Calculated properties

According to r2SCAN+rVV10, SiPh(OMe)3 adsorbed on amorphous SiO2 with 4.1 Si-CH3 per nm² (molecular adsorption, coverage 0.69 nm⁻²) (remark: one small patch, and a learned potential made the glass) has a shortest nonbonded distance from adsorbate C to surface H of 2.60 Å.